Simulation summary

compound, space group, case, method, formation energy E_f [eV]
Sc2AsSe, "P4/mmm, no. 123", "neutral vacant As site (Va_{As}), 32-atom cell, from the pure elements", SevenNet-0 (machine-learned potential), 3.30